First-principles data

Calculations on CF2 on the hydroxylated MgO(111) surface (bridging OH, 13.1 per nm²) (undissociated, 1.09 molecules/nm²) with r2SCAN+rVV10 (remark: at best metastable, as a reacted form is lower in r2SCAN+rVV10) yield a min. d(C–O), adsorbate C to surface O of 1.49 Å, a shortest H···F hydrogen-bond distance (surface O-H donor) of 2.19 Å and a largest change in carbon-fluorine bond length on adsorption of 0.114 Å.

Calculations on adsorption structure of CF2 on bare, non-hydroxylated m-WO3(001) (undissociated, 0.92 molecules/nm²) with r2SCAN+rVV10 (remark: a self-trapped state could be lower; the gap nearly closes, so it's sensitive to the cell and method) yield a min. d(C–O), adsorbate C to surface O of 1.35 Å and a largest change in carbon-fluorine bond length on adsorption of 0.036 Å.